Calculations on AlB2As3 (P3m1) with HSE06 yield a lowest zone-centre optic mode frequency (negative when imaginary) of 82.72 cm⁻¹. With PET-OMat-S (machine-learned potential), we obtain for A15 Nb3Sn a lowest zone-centre optic mode frequency (negative when imaginary) of 79.98 cm⁻¹. With PET-OMAD-S+D3(BJ) (machine-learned potential), we obtain for TlSiS3 (P-31m) (biaxially strained by +1.5% in the (0001) plane) a lowest zone-centre optic mode frequency (negative when imaginary) of 28.73 cm⁻¹. Calculations on CuAu-ordered GaAlN2 (pressure: 3 GPa) with PBEsol yield a lowest zone-centre optic mode frequency (negative when imaginary) of 252.0 cm⁻¹, an average lattice thermal conductivity at 300 K of 145.5 W/(m·K), a κ_lat ⊥ c at 300 K of 159.7 W/(m·K), a lattice thermal conductivity parallel to c (300 K) of 117.3 W/(m·K) and a Tr(κL)/3 at 300 K with zero isotopic mass variance of 156.5 W/(m·K). With PBEsol, we obtain for La3Bi6SbAs2 (C2/m) (-1% biaxial strain in the (010) plane) a lowest zone-centre optic mode frequency (negative when imaginary) of 26.16 cm⁻¹. Calculations on PdF4 (Fdd2) (+1.6% biaxial strain in the (001) plane) with r2SCAN+D3(BJ)-ATM yield a lowest zone-centre optic mode frequency (negative when imaginary) of 64.64 cm⁻¹. With HSE06, we obtain for La2AuZnSi2 (P-6m2) a lowest zone-centre optic mode frequency (negative when imaginary) of 65.66 cm⁻¹. With PBEsol, we obtain for ZnScSe2 (P4/mmm) a lowest zone-centre optic mode frequency (negative when imaginary) of 42.22 cm⁻¹, an ab-plane electron-phonon resistivity at 300 K of 23.49 μΩ cm, a ρc (phonon-limited, 300 K) of 34.01 μΩ cm, an electron-phonon coupling constant λ of 0.489 and an average distance an electron travels between collisions at 300 K of 5.564 nm. Calculations on HfTiCSb (P63mc) with HSE06 yield a lowest zone-centre optic mode frequency (negative when imaginary) of 69.33 cm⁻¹. Calculations on RbKLi2Se2 (P4mm) (biaxially strained by +1.5% in the (110) plane) with PBEsol yield a lowest zone-centre optic mode frequency (negative when imaginary) of 73.31 cm⁻¹, an orientationally averaged electronic relative permittivity εr,∞ of 4.151 and a n_avg (long-wavelength limit, mean over directions) of 2.037. Calculations on Pb2PtS6 (C2/m) with r2SCAN+rVV10 yield a lowest zone-centre optic mode frequency (negative when imaginary) of 41.80 cm⁻¹. Calculations on Mg2Cd2HgTe5 (R3m) with PET-MAD-S 1.6 (machine-learned potential) yield a lowest zone-centre optic mode frequency (negative when imaginary) of 13.36 cm⁻¹. With PBEsol, we obtain for L12 AuNi3 a lowest zone-centre optic mode frequency (negative when imaginary) of 142.1 cm⁻¹. With rVV10, we obtain for 2H-VS2 a lowest zone-centre optic mode frequency (negative when imaginary) of 28.91 cm⁻¹. With EAM (force field), we obtain for AgAl7 (Cmmm) a lowest zone-centre optic mode frequency (negative when imaginary) of 87.80 cm⁻¹. With r²SCAN, we obtain for Pt3Ni2Au (P4/mmm) (at 10 GPa) (remark: doubtful) a lowest zone-centre optic mode frequency (negative when imaginary) of 63.43 cm⁻¹. Calculations on InAl3P4 (P-4m2) (at 1 GPa) with r²SCAN yield a lowest zone-centre optic mode frequency (negative when imaginary) of 80.74 cm⁻¹, an average lattice thermal conductivity at 300 K of 35.95 W/(m·K), a κ_lat ⊥ c at 300 K of 43.38 W/(m·K), a lattice thermal conductivity parallel to c (300 K) of 21.09 W/(m·K) and a Tr(κL)/3 at 300 K with zero isotopic mass variance of 36.01 W/(m·K). With PBEsol, we obtain for ZnSiN2 (P3m1) (+0.75% uniaxial strain along [11-20]) a lowest zone-centre optic mode frequency (negative when imaginary) of 162.1 cm⁻¹. Calculations on POCl (P4/nmm) with rev-vdW-DF2 yield a lowest zone-centre optic mode frequency (negative when imaginary) of -336.0 cm⁻¹. With HSE06, we obtain for γ-TiCu (P4/nmm) (biaxially strained by +3% in the (110) plane) a lowest zone-centre optic mode frequency (negative when imaginary) of 153.5 cm⁻¹. Calculations on A15 V3Pt (Pm-3n) (+0.75% uniaxial strain parallel to [110]) with CHGNet 0.3.0 (machine-learned potential) yield a lowest zone-centre optic mode frequency (negative when imaginary) of -30.26 cm⁻¹. With PBEsol, we obtain for Mg4SeTe3 (P-4m2) a lowest zone-centre optic mode frequency (negative when imaginary) of 42.14 cm⁻¹, an average lattice thermal conductivity at 300 K of 6.862 W/(m·K), a κ_lat ⊥ c at 300 K of 7.410 W/(m·K), a lattice thermal conductivity parallel to c (300 K) of 5.767 W/(m·K) and a Tr(κL)/3 at 300 K with zero isotopic mass variance of 7.074 W/(m·K). Calculations on tetragonal rutile VO2 ((110) plane strained biaxially by +1.5%, remaining dimensions unchanged) with HSE06 (remark: doubtful: the result may have an error that comes from the set-up or the analysis) yield a lowest zone-centre optic mode frequency (negative when imaginary) of -243.5 cm⁻¹. Calculations on MAX-phase Nb2GaC (biaxially strained by -0.75% in the (0001) plane) with PBEsol yield a lowest zone-centre optic mode frequency (negative when imaginary) of 82.87 cm⁻¹. Calculations on PdO2 (P-3m1) with r2SCAN+D3(BJ) yield a lowest zone-centre optic mode frequency (negative when imaginary) of 512.8 cm⁻¹, an average lattice thermal conductivity at 300 K of 207.9 W/(m·K), a κ_lat ⊥ c at 300 K of 308.8 W/(m·K) and a Tr(κL)/3 at 300 K with zero isotopic mass variance of 257.4 W/(m·K). With PET-MAD-S 1.6 (machine-learned potential), we obtain for Zr4Hf4SiGe3 (I4mm) (with the lattice vectors of Zr4Ti4SiGe3) a lowest zone-centre optic mode frequency (negative when imaginary) of 69.49 cm⁻¹. Calculations on La6CoO12 (R-3) with PBEsol yield a lowest zone-centre optic mode frequency (negative when imaginary) of 50.59 cm⁻¹. Calculations on K3P (P63/mmc) (biaxially strained by +1.2% in the (0001) plane) with PBEsol yield a lowest zone-centre optic mode frequency (negative when imaginary) of 57.91 cm⁻¹. Calculations on D019 WCo3 (P63/mmc) (+3% biaxial strain in the (10-10) plane) with r²SCAN yield a lowest zone-centre optic mode frequency (negative when imaginary) of 79.97 cm⁻¹. Calculations on VMnIn (I4mm) with MACE-MPA-0 (machine-learned potential) yield a lowest zone-centre optic mode frequency (negative when imaginary) of 105.6 cm⁻¹. Calculations on YZrZn4 (F-43m) with PBEsol yield a lowest zone-centre optic mode frequency (negative when imaginary) of 108.7 cm⁻¹. With BEEF-vdW, we obtain for KCl2 (C2/m) a lowest zone-centre optic mode frequency (negative when imaginary) of 40.06 cm⁻¹.